Q: What does r2SCAN give for the yttrium vanadium aluminum nitride Y2V4Al3N3 [#15]?
A: The Y 4d contribution to N(EF) in states per eV per Y atom is 0.27, the V 3d contribution to N(EF) in states per eV per V atom is 0.98, the Al 3p contribution to N(EF) in states per eV per Al atom is 0.12 and the N 2p contribution to N(EF) in states per eV per N atom is 0.095.

Task: estimate the r2SCAN result for the Zr-Sn compound Zr3Sn2 [#127].
Answer: closest Zr–Sn contact distance 2.90 Å

Task: estimate the r2SCAN result for the Zn-In-Sn compound ZnIn8Sn2 [#12].
Answer: imaginary part of the interband dielectric function at 0.5 eV 192, imaginary part of the interband dielectric function at 0.75 eV 84, imaginary part of the interband dielectric function at 1 eV 54, imaginary part of the interband dielectric function at 1.25 eV 42, imaginary part of the interband dielectric function at 1.5 eV 35 and imaginary part of the interband dielectric function at 2 eV 19

Q: What does r2SCAN give for the Sr-Ni-Au-Ga compound SrNiAuGa2 [#129]?
A: The bulk modulus is 80 GPa.

Q: What does r2SCAN give for Sc2CoP [P21/m]?
A: The imaginary part of the interband dielectric function at 3 eV is 9.2 and the imaginary part of the interband dielectric function at 5 eV is 8.8.

Task: estimate the r2SCAN result for the Y-Zn-Sn compound YZnSn2 [#123].
Answer: N(EF) with SOC 0.47 per eV per atom

Task: estimate the r2SCAN+rVV10 result for the lithium cerium yttrium sulfide LiCeYS4 [#74].
Answer: conduction-band density-of-states effective mass 26 m_0, 300 K effective density of conduction-band states NC 3.3e+21 per cm³, energy separation between the two lowest conduction bands 0.00 eV, hole effective mass 1.4 m_0, density-of-states mass md* for holes 6.4 m_0 and effective density of states in the valence band at 300 K 4.1e+20 per cm³

Q: What does r2SCAN give for the barium gold silicide BaAu4Si [#63]?
A: The average volume per atom is 22.6 Å^3/atom.

Task: estimate the r2SCAN result for the Fe-Co-Ni compound Fe2Co3Ni4 [#12].
Answer: ρλ product along the least favorable axis 11.9 ×10⁻¹⁶ Ω m² and transport spin polarization 84 %

Q: What does r2SCAN give for BaNiPu2S4 [Cmcm]?
A: The magnetic moment is 0.00 μB per atom.

Task: estimate the r2SCAN result for Sc3Cu2Al7 [R-3m].
Answer: formation energy per atom -0.46 eV/atom

Q: What does r2SCAN give for InP3O9 [#9]?
A: The K/G is 1.40, the P-wave velocity VP is 5.37 km/s, the transverse speed of sound is 3.25 km/s, the average acoustic velocity is 3.59 km/s, the Debye temperature TD is 451 K and the κL,min is 1.2 W/m·K.

Task: estimate the r2SCAN result for ZnPuPN [#166].
Answer: magnitude of the spin contribution to the plutonium magnetic moment in the presence of SOC 3.56 Bohr magnetons, magnitude of the spin contribution to the nitrogen magnetic moment in the presence of SOC 0.29 Bohr magnetons and net spin magnetic moment including spin–orbit interaction 3.85 μB per formula unit

Task: estimate the r2SCAN result for the hafnium aluminum germanide Hf2AlGe [#11].
Answer: real part of the dielectric function at 633 nm 6.4 and ε2 at 633 nm 18

Task: estimate the r2SCAN result for the Hf-Cu-Zn compound Hf6Cu7Zn16 [#225].
Answer: mean Hf Bader volume 16.2 Å³, mean Cu Bader volume 14.0 Å³ and mean Zn Bader volume 14.3 Å³

Task: estimate the HSE06 result for VRb3Te3Se [#160].
Answer: calculated band gap 1.50 eV